First-principles data

crystal & space group & method & formation energy [eV per atom] \\
\hline
ZnPt$_{12}$Hf$_3$ & P4/mmm, tetragonal & r²SCAN & -0.98 \\